| Crystal | Space group | Case | Theory | Remark | Result |
|---|---|---|---|---|---|
| first intermediate in the aqueous oxidation of the Si-Si bond of SiH2(OH)-SiH3 (a cluster model of silicon) by H2O2 with F⁻ | - | 3 further explicit waters, etchant at 1 mol/L, its parts already together, multistep oxidation; at this point: adduct | ωB97M-V/SMD//B3LYP-D4 | - | Wiberg bond order between the central Si and the leaving Si 0.92; charge of the central Si in Knizia's intrinsic atomic orbital scheme 0.86 e; intrinsic atomic orbital (IAO) charge of the departing silicon 0.29 e |
| cristobalite-like germanium(IV) selenide | I-42d, no. 122 | substitutional Cu impurity at the Ge site | HSE06 | - | nearest-neighbour Cu–Se distance, charge state +3 2.44 Å; distance of the Cu atom from the lattice site, charge +3 2.47 Å; nearest-neighbour Cu–Se distance, charge state +1 2.35 Å; distance of the Cu atom from the lattice site, charge +1 1.95 Å; nearest-neighbour Cu–Se distance, charge state 0 2.28 Å; distance of the Cu atom from the lattice site, charge 0 1.05 Å |
| Ru2Al3 | I4/mmm | Mg migration by the vacancy mechanism, on Al's site, paired with a vacancy of Al | optB86b-vdW on r2SCAN geometries | the same calculation in r2SCAN missed its lab check; an upper bound | activation energy for diffusion with a frozen-in vacancy concentration 0.86 eV |
| ALD surface step MoBr4* + B* → MoBr3* + BBr* on Mo(110) with 23.2 nm⁻² of preadsorbed B | - | in-plane cell area 1.12 nm² | harmonic transition-state theory on RPBE//rev-vdW-DF2 | the path may rise further; only an estimate, as no saddle converged; may be too fast, as any rise to the separated fragments isn't counted | log10 of the forward rate constant in s⁻¹ at 200 °C, per site at unit coverages 4.4; log10 of the forward rate constant in s⁻¹ at 300 °C, per site at unit coverages 5.8; log10 of the forward rate constant in s⁻¹ at 400 °C, per site at unit coverages 6.7 |
| wurtzite beryllium monoxide | P63mc, no. 186 | substitutional Au impurity at the Be site | G0W0@r2SCAN + r2SCAN relaxation energies | spin-orbit coupling matters here, and is left out; less sure for a partly filled d or f shell; the host's gap may be too narrow; not converged with the cell's size; not checked against measurements | transition level ε(+1/0) measured from the VBM 3.21 eV; transition level ε(0/-1) measured from the VBM 4.26 eV |
| theta-aluminium oxide | - | Al-site vacancy adjacent to a substitutional Ga impurity at the Al site, charge -2, spin 1/2, on the Al site with 4 O at a mean 1.77 Å and the Al site with 4 O at a mean 1.77 Å, about C1 symmetry, nucleus: Al with 6 O at 1.85 to 2.02 Å, 1.9 Å from the atom with the most spin | HSE06 | the isotropic part lacks core polarization | ²⁷Al isotropic hyperfine coupling constant -23.7 MHz; ²⁷Al dipolar hyperfine coupling b (A∥ = a_iso + 2b) 1.18 MHz |
| bare amorphous-InGaZnO4 surface | - | band of the Ga-C stretch of CH3 bonded to Ga (one mode per cell) at the reacting site after the step AlMe2* → AlMe* + Me* (earlier: AlMe3 monomer dissociates at its bond to Me), in-plane cell area of 1.2 nm² | PBEsol | one small patch, and a learned potential made the glass; the product may have lower forms | mean length of the bonds involved in the stretch 1.930 Å |
| dissociation of adsorbed Al(CH3)2Cl into adsorbed Al(CH3)Cl and CH3 on mixed Al/Ir-terminated IrAl(110) precovered with 3.9 aluminum atoms per nm² | - | in-plane cell area 1.02 nm² | rev-vdW-DF2 | this method missed its lab check on clean surfaces' barriers; it may split as it lands; the saddle is mainly another motion than the bond's breaking; further bonds break past the saddle | reaction barrier measured from the adsorbed reactant 0.58 eV |
| diffusion of the pair of substitutional P and a vacancy on Ti sites along the (113) twin boundary in C54 TiSi2 | - | with a the shortest axis and c the longest | PBEsol | not checked against measurements; a lower path may exist | activation energy for migration along [1-10] 4.22 eV |
| α-quartz silicon(IV) oxide | P3221, no. 154 | substitutional Au impurity at the Si site, lowest-energy configuration for each charge state | HSEsol | depends on the cell's size; not checked against measurements | ∂(ε(+1/0) − E_VBM)/∂P 73 meV/GPa; rate of change with pressure of EC − ET for the (+1/0) level 31 meV/GPa |
| cubic Al3Sc (scandium trialuminide) | Pm-3m, no. 221 | randomly distributed substitutional Nb on Sc sites, concentration 48% on the scandium sublattice, 12.0 per 100 sites overall | PBEsol | - | mass density 3.80 g/cm^3; relative volume difference from the pristine crystal with the same number of sites (uncertain by 0.5 percentage points or more) -4.0 % |
| dissociation step H2(a) → 2 H(a) over Rh(111) with an adlayer of 4.0 CHC per nm² | - | in-plane cell area 1.01 nm² | harmonic transition-state theory on optB88-vdW//rev-vdW-DF2 | the same calculation in rev-vdW-DF2 missed its lab check on clean surfaces' barriers; the surface itself rearranges; an adsorbed state may be short-lived | decadic logarithm of the forward rate coefficient in s⁻¹ at 200 °C 13.0; decadic logarithm of the forward rate coefficient in s⁻¹ at 300 °C 13.1; decadic logarithm of the forward rate coefficient in s⁻¹ at 400 °C 13.1 |
| reaction HN(CH3)2* → N(CH3)2* + H* on Al-terminated γ-TiAl(110) precovered with 8.8 C per nm² | - | in-plane cell area 1.37 nm² | harmonic transition-state theory on RPBE//rev-vdW-DF2 | the layer has a lower arrangement that the search missed; the surface itself rearranges; counts from the reactant's rearranged layer; may include a further rebuilding of the surface; the layer is metastable; any barrier to entering the layer is left out | log10 of the reactive sticking probability at 300 °C, assuming no blocking by the layer 0.0 |
| cubic diamond (carbon) | - | substitutional N atom adjacent to a substitutional B atom, charge -1, spin 1/2, about Cs symmetry, nucleus: B with 1 N at 1.52 Å and 3 C at 1.57 to 1.59 Å, part of the defect, 2.73 Å from the atom with the most spin | HSE06 | - | nuclear quadrupole coupling constant of ¹¹B 1.07 MHz; asymmetry parameter of the electric-field-gradient (EFG) tensor 0.13; integrated spin magnetization in the atom's Voronoi volume -0.001 electrons; integrated s spin density inside the atomic PAW sphere -0.001 electrons; net p-electron spin within the atom's projector augmented-wave sphere -0.004 electrons |
| A-lanthanum(III) oxide | - | interstitial O adjacent to a substitutional Hf impurity at the La site, charge -1, C3 symmetry, nearly C3v | PBEsol at r2SCAN's lattice | the structure may be metastable in r2SCAN | bond length r(O–Hf) in the defect centre 1.945 Å |
| Na adatom on bare TiN(111), Ti-terminated | - | - | r2SCAN+rVV10 | this method missed its lab check on barriers; a barrier under about 0.01 eV isn't resolved; the slab's magnetism may be an artefact | Ed (hopping, easiest direction) 0.005 eV |
| the aqueous cleavage of the Ge-O bond of Ge(OH)F2-OSiH3 (a cluster model of SiGe's oxide) by acid hydrolysis with H3O⁺ | - | 3 further explicit waters, etchant at 1 mol/L, associative path | r2SCAN-D4/SMD//B3LYP-D4 | this method missed its lab check; probably too high, as the hydronium must stay beside the bond | Gibbs energy of activation at 25 °C taken as the largest increase from the reactants or any preceding minimum 45.7 kJ mol⁻¹; log10 of the per-bond transition state theory rate in s⁻¹ at 25 °C in 1 M etchant 4.8 |
| amorphous multicomponent oxide with In, Ga and Zn cations in a mole ratio of 1:4:1 | - | Zn atom (bonded to 4 O at 1.93 to 2.15 Å), defect-free quenched configuration #3 | r2SCAN | such values missed their lab check; a learned potential made the glass | ⁶⁷Zn quadrupole coupling constant (C_Q) 29.9 MHz; EFG tensor asymmetry 0.50 |
| 4H-SiC(000-1)–H (one H per topmost C) after F substitution at 9.2 sites per nm² | - | reaction H(surface) + 1/2 F2(g) → F(surface) + 1/2 H2(g), surface area of 0.98 nm² per cell | HSE06//r2SCAN+rVV10 | r2SCAN+rVV10 missed its lab check on metals; a rebuilt layer, which a real surface needn't reach; on the hexagonally stacked one of this polytype's two terraces; this coverage is unstable against its neighbours, or a lower structure was missed | ΔEr averaged over coverage from 0 to this value -2.36 eV |
| freestanding (001)-oriented HfO2 thin film 6 cation layers thick, cut from the ferroelectric orthorhombic Pca2_1 phase | - | c-axis polarization, (1×2) surface cell, passivated with 2 OH⁻ at the positive polar face and 2 H⁺ at the negative polar face, 1 Y on Hf sites plus 1 H interstitials in a 52 Å² cell, dopants in the top cation layer at the positive polar face | r2SCAN+rVV10 | not checked against measurements | mean change on doping in the bond vectors of cation layer 1, counted from the polarization's positive face 0.23 Å; mean change on doping in the bond vectors of cation layer 2, counted from the polarization's positive face 0.11 Å; mean change on doping in the bond vectors of cation layer 3, counted from the polarization's positive face 0.04 Å; mean change on doping in the bond vectors of cation layer 4, counted from the polarization's positive face 0.01 Å; mean change on doping in the bond vectors of cation layer 5, counted from the polarization's positive face 0.01 Å; mean change on doping in the bond vectors of cation layer 6, counted from the polarization's positive face 0.00 Å |
| Ge-doped cubic BN (F-43m) with 6.25% of the B sites substituted (5.3×10²¹ cm⁻³) | - | without spin-orbit coupling, periodic arrangement of neutral dopant atoms, undoped bulk r2SCAN cell dimensions | LAK on r2SCAN geometries | the same calculation in HSE06 missed its lab check | optical (conductivity) effective mass of electrons 0.481 m_0; unscreened Drude plasma energy 3.91 eV |
| hexagonal InP (indium monophosphide) | P63mc, no. 186 | hexagonal wurtzite, shear plane (10-10), shear direction [-12-10], cell otherwise free to deform | PBEsol | the same calculation in r2SCAN missed its lab check | theoretical strength in shear τth (first local maximum of the Cauchy stress) 5.10 GPa |
| the reaction SiH3SiH2* → SiH3* + SiH2* on Si-terminated Mo3Si(110) precovered with 4.4 Cl per nm² | - | 1.35 nm² cell | harmonic transition-state theory on rev-vdW-DF2 | this method missed its lab check on clean surfaces' barriers; the layer rearranges into a higher form than its reference, and a lower one may exist; an adsorbate has partly split; an adsorbed state may be short-lived | decadic logarithm of the forward rate coefficient in s⁻¹ at 200 °C 9.4; decadic logarithm of the forward rate coefficient in s⁻¹ at 300 °C 10.0; decadic logarithm of the forward rate coefficient in s⁻¹ at 400 °C 10.5 |
| bare tetragonal SrTiO3(001), SrO-ended | - | ordered monolayer of the carboxylic acid C7H6O2 (R-COOH → RCOO* + H*, R = phenyl, H* on a surface anion), coverage 2.2 molecules nm⁻², 2 per surface cell | rev-vdW-DF2 | - | mean molecule–substrate bond count 2.5 per molecule; mean bonding distance between oxygen in the molecule and strontium in the surface 2.50 Å; d(C_mol–Sr_surf) 3.24 Å |